Calculated properties

According to PBE+D3(BJ), ZrSnSe4 (space group P2/m) has a formation energy per atom of -0.79 eV/atom. At the GGA-PBEsol level, the (001) surface plane of ordered Ge$_{0.5}$Si$_{0.5}$O$_2$ (space group P-42$_1$m, no. 113) (16.7 Å slab) shows an ionization potential of 6.34 eV. At the DFT-LDA level, a sheet of BiAlS3 (space group P3m1) (1 layer) shows a computed direct gap E$_g$,dir of 1.795 eV. According to GGA-PBE, the (100) surface plane of GaNi$_2$Sb (space group Pmn2$_1$, no. 31) (5.5 Å slab) has an electronic DOS in a window of about ±0.2 eV centered on the Fermi energy of 0.752 states/eV per atom. According to GGA-PBEsol, neutral $\mathrm{Va_{Mg}}$ in a sheet of Mg$_2$CaI$_6$ (calculated in a cell of 27 atoms) (remark: doubtful) has an ionization potential of 5.90 eV. According to HSE06@PBE, tetragonal rutile stannic oxide has a computed VBM–CBM gap of 2.76 eV. When SnO2 (P42/mnm) is measured, the band gap is 3.5 eV (approximate). At the PBE+SOC level, a (010) surface slab of ZrWSi$_2$ (film thickness ~10 Å, plane indexed on the ordered lattice) shows a workfunction of 3.48 eV. At the GGA-PBE level, the (11-20) surface plane of Al$_4$CuRu (space group R-3m, no. 166) (4.1 Å slab) shows an electronic DOS in a window of about ±0.2 eV centered on the Fermi energy of 0.754 states/eV per atom. At the GLLB-SC level, an atomically thin sheet of boron nitride (BN) (space group P-6m2, no. 187) (2 monolayers) shows a directional harmonic mean hole mass ⟨1/m$_h$*⟩⁻¹ of 2.217 m_0. According to GGA-PBE, TaSiC2 (space group P3m1) has a formation energy per atom of 0.07 eV/atom. According to PET-OMAD-S (machine-learned potential), ordered MgTe$_{0.125}$S$_{0.375}$Se$_{0.5}$ (space group R-3m, no. 166) has a volume per atom of 19.9 Å³ per atom. At the GW (G0W0@PBE) level, ordered AlAs$_{0.75}$Sb$_{0.25}$ (space group Pmm2, no. 25) shows a computed VBM–CBM gap of 1.48 eV. According to GGA-PBE, the (100) surface plane of indium bismuthide (InBi) (space group P4/nmm, no. 129) (9.8 Å slab) (remark: doubtful) has an electronic DOS in a window of about ±0.2 eV centered on the Fermi energy of 0.394 states/eV per atom. At the GGA-PBE level, a (001) surface slab of nickel hydride (NiH) (thickness of about 9 Å, with substitution of the outermost Ni by Co) shows a total magnetic moment per atom of 0.33 μB per atom. According to PBE0@PBE, an atomically thin sheet of 1T-tin(IV) selenide (3 monolayers) has a computed VBM–CBM gap of 1.90 eV. In experiments on SnSe2 (P-3m1), the band gap is 1.0 eV (n-type). At the HSE06@PBE level, neutral $\mathrm{Va_{Te}}$ in wurtzite magnesium telluride (calculated in a cell of 36 atoms) shows a computed largest spacing between adjacent energy levels near the Fermi level of 2.074 eV and a computed highest occupied to lowest unoccupied eigenvalue gap of 2.074 eV. Measurements on undoped MgTe (β, wurtzite, P63mc) find a band gap of 3.49 eV (direct). According to GGA-PBEsol, the (10-10) surface plane of 211 MAX phase AlNb$_2$C (13.4 Å slab) has a surface energy per unit area of 3.11 J/m^2. According to GGA-PBE, the (001) surface plane of C54-titanium disilicide (6.4 Å slab) has a surface energy per unit area of 1.92 J/m^2. According to GGA-PBEsol, the (10-10) surface plane of ordered Ga$_{0.5}$In$_{0.5}$N (space group R-3m, no. 166) (3.6 Å slab) has a workfunction of 5.35 eV. According to DFT-LDA, the (11-20) surface plane of B$_4$N$_3$P (space group P3m1, no. 156) (6.7 Å slab) has an ionization potential of 4.83 eV. At the HSEsol level, neutral $\mathrm{Va_{As}}$ (site 2 of 2) in Ga$_3$PAs$_2$ (space group P3m1, no. 156) (biaxially strained by +0.5% in the (0001) plane ({111} in cubic notation), cell of 24 atoms) (remark: doubtful) shows a total magnetic moment per cell of 0.000 Bohr magnetons and a maximum atom-resolved spin moment of 0.000 Bohr magnetons. At the GGA-PBEsol level, KH$_2$OCl$_3$ (space group Pc, no. 7) shows a mean nearest-neighbour (NN) distance of chlorine for a coordination number of 2 of 2.275 Å. At the GGA-PBEsol level, PbSi$_3$C$_4$ (space group P3m1, no. 156) shows a Debye temperature derived from elastic moduli of 678.2 K. According to r2SCAN+rVV10, neutral $\mathrm{Ti_{Se}}$ (site 7 of 7) in Pt$_3$TiSSe$_7$ (space group Pm, no. 6) (24-atom host supercell, chemical potentials taken from the elemental phases) (remark: doubtful: it includes the strain energy of another functional's geometry) has a defect formation energy of 0.62 eV. At the rSCAN level, the (111) surface plane of fcc aluminum (9.2 Å slab) shows a workfunction of 4.15 eV. As measured, the (111) surface of Al (Fm-3m) has a work function of 4.3 eV (single crystal, (111) face). According to GGA-PBE, the (100) surface plane of β-tin (14.8 Å slab) has an average nearest-neighbour interatomic distance of 3.049 Å, a film thickness measured between the outermost atomic centers of 12.06 Å and a shortest interatomic distance d$_{min}$ of 3.046 Å. According to GGA-PBE, the (100) surface plane of W$_2$Ti (space group Fmmm, no. 69) (6.3 Å slab) has an average nearest-neighbour interatomic distance of 2.627 Å, a film thickness measured between the outermost atomic centers of 4.855 Å and a shortest interatomic distance d$_{min}$ of 2.599 Å. According to GGA-PBE, the (001) surface plane of rock-salt sodium bromide (space group Fm-3m, no. 225) (8.9 Å slab) (remark: doubtful: it includes the strain energy of another functional's geometry) has a surface energy per unit area of 0.11 J/m^2. Experiment gives it a surface energy of 0.178 J/m² ((001) face, extrapolated to 0 K, cleavage or contact angle). According to TPSS, the (001) surface plane of monoclinic hafnium dioxide (5.2 Å slab) (remark: doubtful: it includes the strain energy of another functional's geometry) has a surface energy per unit area of 1.36 J/m^2. At the r2SCAN meta-GGA level, the (100) surface plane of PdIrGe (space group P4/nmm, no. 129) (9.7 Å slab) shows an electronic DOS in a window of about ±0.2 eV centered on the Fermi energy of 0.600 states/eV per atom. At the vdW-DF-cx level, As substituting for S in rock-salt MgS (space group Fm-3m) (12.5% As) shows a computed largest spacing between adjacent energy levels near the Fermi level of 1.743 eV and a computed highest occupied to lowest unoccupied eigenvalue gap of 0.000 eV. At the r2SCAN meta-GGA level, the (100) surface of WCrSi4 (space group C2/m) (15.3 Å film) (remark: doubtful) shows an electronic DOS in a window of about ±0.2 eV centered on the Fermi energy of 0.304 states/eV per atom.